RbCeCoO₄ [P2₁/m, #11] was studied in r2SCAN+U shifted to the HSE06 gap, where its n∞ equals 2.01, its high-frequency dielectric constant equals 4.04, its real part of the complex refractive index at 589 nm equals 2.12, its birefringence Δn at long wavelengths equals 0.248, its Δn at 589 nm equals 0.305 and its Abbe no. equals 11.
bismuth tungsten oxide [Aea2, #41] was studied in r2SCAN shifted to the HSE06 gap, where its n∞ equals 2.34, its high-frequency dielectric constant equals 5.45, its real part of the complex refractive index at 589 nm equals 2.42, its birefringence Δn at long wavelengths equals 0.051, its Δn at 589 nm equals 0.064 and its Abbe no. equals 22.
BiCl3 [Pnma] was studied in r2SCAN shifted to the HSE06 gap+SOC, where its n∞ equals 2.25, its high-frequency dielectric constant equals 5.04, its real part of the complex refractive index at 589 nm equals 2.37, its birefringence Δn at long wavelengths equals 0.081, its Δn at 589 nm equals 0.102 and its Abbe no. equals 13.
Within r2SCAN+U+rVV10 shifted to the HSE06 gap, Cs₃K₃MnCl₈ [R-3m, #166] is found to have a n∞ of 1.57, a high-frequency dielectric constant of 2.46, a real part of the complex refractive index at 589 nm of 1.59, a birefringence Δn at long wavelengths of 0.010, a Δn at 589 nm of 0.011 and an Abbe no. of 47.
Rb₃Sm₂YTe₆ [C2/m, #12] was studied in r2SCAN+rVV10 shifted to the HSE06 gap, where its n∞ equals 2.47, its high-frequency dielectric constant equals 6.10, its real part of the complex refractive index at 589 nm equals 2.77, its birefringence Δn at long wavelengths equals 0.157, its Δn at 589 nm equals 0.287 and its absorption threshold for vertical transitions at α = 1 μm⁻¹ equals 2.79 eV.
Within r2SCAN+rVV10 shifted to the HSE06 gap, Rb2Nd2NpS6 [C2/m] is found to have a n∞ of 2.08, a high-frequency dielectric constant of 4.35, a real part of the complex refractive index at 589 nm of 2.17, a birefringence Δn at long wavelengths of 0.156, a Δn at 589 nm of 0.191 and an Abbe no. of 17.
Within r2SCAN+rVV10 shifted to the HSE06 gap, RbTl2Sn2Cl7 [Imm2] is found to have a n∞ of 2.05, a high-frequency dielectric constant of 4.19, a real part of the complex refractive index at 589 nm of 2.19, a birefringence Δn at long wavelengths of 0.102, a Δn at 589 nm of 0.167 and an Abbe no. of 7.7.
Within r2SCAN shifted to the HSE06 gap, Y₂Mg₃UN₆ [C2/m, #12] is found to have a n∞ of 2.53, a high-frequency dielectric constant of 6.41, a real part of the complex refractive index at 589 nm of 2.69, a birefringence Δn at long wavelengths of 0.128, a Δn at 589 nm of 0.135 and an absorption threshold for vertical transitions at α = 1 μm⁻¹ of 2.76 eV.